Calculated properties

According to PBE+U, Lu2NiSi4O12 (C2/m) has a net spin moment of 0.1 Bohr magnetons per atom.
At the r2SCAN level, NiPtFe2 (R-3m) shows a net spin moment of 1.7 Bohr magnetons per atom.
At the PBE level, LaMnCu (Imma) (remark: not the ground state) shows a net spin moment of 0.9 Bohr magnetons per atom.
According to PBE, Co2FeSc (R-3m) has a net spin moment of 1.1 Bohr magnetons per atom.
According to MS2, Co3Ti3Ge2Si (P-62m) has a net spin moment of 0.1 Bohr magnetons per atom.
According to PBE, Co6TiSiGe5 (P6mm) has a net spin moment of 0.0 Bohr magnetons per atom.
At the PBE level, Al3Co4Si (R3) (biaxial ε∥ = +0.8%, (0001) plane) shows a net spin moment of 0.2 Bohr magnetons per atom.
At the HSE06 level, Ba2RuSnO6 (P4/mmm) shows a net spin moment of 0.2 Bohr magnetons per atom.
At the revPBE level, Cs2TlMnCl6 (Fm-3m) shows a net spin moment of 0.4 Bohr magnetons per atom.
At the LDA level, Al2FeLa3O9 (Cmmm) (biaxially strained by +4.5% in the (001) plane, cell otherwise fixed) shows a net spin moment of 0.3 Bohr magnetons per atom.
According to PBEsol, NbCrZrN3 (Imm2) (P = 16 GPa) has a net spin moment of 0.3 Bohr magnetons per atom.
According to r2SCAN, Co4MnO5 (P3m1) has a net spin moment of 0.2 Bohr magnetons per atom.